Simulation summary

formula  space group  system  method  remark  result  experiment
monoclinic CdN4H8Cl2  #12  -  DFT (PBEsol)  -  V/N 10.0 Å³/atom  -
CoGe2  C2/m  +2% biaxial strain in the (001) plane  DFT (LDA)  -  theoretical band gap 0.00 eV  unstrained CoGe2 (phase not stated): band gap 0 eV (metallic, no gap)
trigonal Al2B6N5P3  #156  -  Hartree-Fock  -  theoretical band gap 6.93 eV  -
ZrV2C2  R-3m  -  PET-OMAD-S (machine-learned potential)  without LO-TO splitting  highest phonon wavenumber at q = 0 (without LO–TO splitting) 632 cm⁻¹  -
Pb2AlNbO6  Fm-3m  -  GLLB-SC  -  hole effective mass m_h* harmonically averaged over directions 0.525 m_e  -
rhombohedral Mg2In3  #166  -4.5% biaxial strain in the (11-20) plane  GAM  -  average DOS within approximately ±0.2 eV of the Fermi level 0.388 states/eV per atom  -
tetragonal Y2Ga2Ge2N  #139  at 7.5 GPa  PET-OMat-S (machine-learned potential)  -  V/N 17.5 Å³/atom  -
orthorhombic CeIrCoSi2  #22  -  N12  -  magnetization M 0.16 μ_B/atom  -
trigonal Mn3Fe2Pt  #156  -  WC  not the ground state  magnetization M 2.62 μ_B/atom  -
rhombohedral KInBr3  #146  -  hybrid DFT (HSE06)  -  theoretical minimum vertical band gap 2.780 eV; hole effective mass m_h* harmonically averaged over directions 1.016 m_e  -
cubic potassium hexabromotellurate  -  -1% uniaxial strain along [001]  PBEsol+D3(BJ)  -  theoretical minimum vertical band gap 2.252 eV  -
trigonal MgCd2S3  #156  -  DFT (PBEsol)  -  theoretical minimum vertical band gap 1.499 eV  -